Calculated properties

crystal  theory  nearest surface Rh distance from adsorbate Cl [Å]  largest C-H bond length inside the adsorbate [Å]  C–Cl bond length in the adsorbate [Å]
CH3Cl adsorbed on Rh(211)  rev-vdW-DF2  2.48  1.10  1.84